First-principles data

Calculations on a random mixed crystal of BaSrO (Ba fraction 0.631) in Fm-3m, #225 with HSE06 yield a theoretical band gap of 3.69 eV. Calculations on the (112) surface of HfZr3O8 in I-42m (ending in 2 O over 2 O and HfZr3, from the bulk band edges) with r2SCAN yield an electron affinity of 2.81 eV.